MgCdSSe in Cm, Cu substituting for Mg (next to 1 S and 3 Se), 1 in 8 by BEEF-vdW (remark: doubtful: the moment doesn't fit the electron count, so bands are partly filled on this k-mesh) → total spin magnetic moment of the cell 0.552 μB, largest local spin magnetic moment μ_spin 0.186 μB
Y2ScIn2 in P4/mbm, (100) surface, 15.6 Å film by r²SCAN+D3(BJ) → γ_surf 1.59 J/m^2
Mg3Ag4Al in R-3m, #166, neutral vacancy on the Ag sublattice (next to 6 Ag, 1 Al and 7 Mg), periodic cell with 32 atoms by PBEsol → electronic DOS in a window of about ±0.4 eV centered on the Fermi energy 0.279 states/eV per atom
Ba3Au in Cmcm, #63, neutral H interstitial, 24-atom supercell, Au-rich conditions by r2SCAN → E_f -0.89 eV
HfPt7(100) surface in I4/mmm, #139, film 7.9 angstroms in thickness by r²SCAN+SOC (remark: doubtful: it includes the strain energy of another functional's geometry) → γ_surf 2.20 J/m^2
K2PdTe2(100) surface in Immm, #71, film 10.0 angstroms in thickness by r2SCAN → γ_surf 0.62 J/m^2
TiPt2Al in P4/mmm, #123, neutral vacancy on the Ti sublattice, 32-atom cell, chemical potentials of the pure elements by SCAN+rVV10 (remark: doubtful: it includes the strain energy of another functional's geometry) → E_f 2.46 eV
Ti5In2Sb(100) surface in I4/mmm, #139, film 6.2 angstroms in thickness by HSE12s (remark: doubtful: it includes the strain energy of another functional's geometry) → γ_surf 1.62 J/m^2
Rh5NiIn6 in P2/m, neutral Ni-on-In antisite (next to 6 In, 2 Ni and 6 Rh), 24-atom cell, from the pure elements by WC (remark: doubtful: it includes the strain energy of another functional's geometry) → E_f 1.21 eV
A15 V3Ge in Pm-3n, #223, As dopant on a Ge site, 1 in every 8 substituted by r²SCAN+SOC → substitutional energy -0.62 eV
CoAg2Cu2 in I4/mmm, (001) surface, 9.0 Å film by r2SCAN → magnetic moment 0.36 Bohr magnetons per atom
hexagonal lanthanum oxide, neutral H interstitial, periodic cell with 30 atoms by r2SCAN → maximum atomic displacement in the host lattice 0.198 angstrom
Ca2RuIrO6 in C2/m, #12 by PBEsol → magnetic moment 0.04 Bohr magnetons per atom
L12 Ni3Fe, Hf dopant on a Fe site, 1 in every 8 substituted by r²SCAN+rVV10 → substitutional energy -0.59 eV
Au2Cu3InSn6 in P-3m1, #164 by r2SCAN → E_form -0.02 eV per atom
TaW3Se8 in Imm2, #44, neutral W on the Se site (site 1 of 4), periodic cell with 24 atoms by GFN1-xTB (tight binding) → electronic DOS in a window of about ±0.4 eV centered on the Fermi energy 0.208 states/eV per atom
Bi2O2BrI in P4mm, #99, two-dimensional crystal, 1 monolayer by r²SCAN+D3(BJ) (remark: doubtful) → ionisation energy 6.72 eV
Mg3Y2Au4 in P-3m1, #164 by PET-OMat-S (machine-learned potential) → cell volume per atom 21.2 A^3/atom
SrCuP in P-6m2, #187 by MS-PBEl → electronic DOS in a window of about ±0.4 eV centered on the Fermi energy 0.222 states/eV per atom
In3GaAs2Sb2 in C2/m, #12 by PBEsol → cell length a 13.80 angstrom, length of lattice vector b 3.928 angstrom, c 7.262 angstrom, volumetric mass density 7.013 g cm⁻³, average nearest-neighbor distance 2.780 angstrom, interaxial angle β in the conventional cell 103.7 deg
Ca2ScAl2Se6 in C2, #5 by PBEsol → theoretical bandgap 0.00 eV
ScAuIn in P-62m, #189, neutral vacancy on the Au sublattice (next to 3 In and 6 Sc), 27-atom cell, chemical potentials of the pure elements by r2SCAN → E_f 2.31 eV
ordered Sn0.5Si0.125Ge0.375 in Pmm2, #25, neutral vacancy on the Sn sublattice (site 4 of 4), 32-atom cell, chemical potentials of the pure elements by rev-vdW-DF2 (remark: doubtful: it includes the strain energy of another functional's geometry) → E_f 0.08 eV
Zr4TiSn3O16 in Pmm2 by PBEsol → electron band mass 0.59 m₀
LaCu2GaGe in P4/nmm, (100) surface, 6.3 Å film by r2SCAN → average nearest-neighbor distance 2.553 angstrom, vertical distance between the film's topmost and bottommost nuclei 4.318 angstrom, smallest interatomic separation 2.335 angstrom
IrPTe in P213, #198 by HSE06 → theoretical smallest direct gap 2.291 eV
Cu2CdSiS3Se in Cm, #8 by PET-OMat-S (machine-learned potential) → E_form -0.48 eV per atom
T′-type La326, S dopant on an O site (4-fold site), 1 in every 18 substituted by PBEsol (remark: doubtful) → substitutional energy 4.80 eV
CsAlBiH in P3m1 by HISS+SOC → theoretical bandgap 0.92 eV
ordered Mg0.25Cd0.75Te in I-42m, #121, neutral vacancy on the Te sublattice, periodic cell with 32 atoms by r2SCAN → mean outward relaxation of the nearest neighbours around the defect -0.311 angstrom, maximum atomic displacement in the host lattice 1.156 angstrom
RbGdTe4 in P4/nbm, #125, Zr dopant on a Gd site, 1 in every 4 substituted by HSE06 (remark: doubtful) → total spin magnetic moment of the cell 21.5 μB, largest local spin magnetic moment μ_spin 6.912 μB
CaNiPN in P4/nmm, #129 by HSEsol → electronic DOS in a window of about ±0.2 eV centered on the Fermi energy 0.290 states/eV per atom